First-principles data

Within DFT-r2SCAN, monoclinic CoInPd4 in Pm is found to have a magnetization M of 0.4 Bohr magnetons per atom.
Within GW (G0W0 from r2SCAN), HgGaCl4 in P-1 (at 2 GPa) is found to have a calculated Eg^dir of 5.043 eV.
Within SevenNet-l3i5 (machine-learned potential), orthorhombic HfMoNiGa5 in Pmm2 is found to have a mean atomic volume of 15 Å3/atom.
Within DFT-PBE, monoclinic CaCr4Au in P21/m is found to have a mean atomic volume of 16 Å3/atom.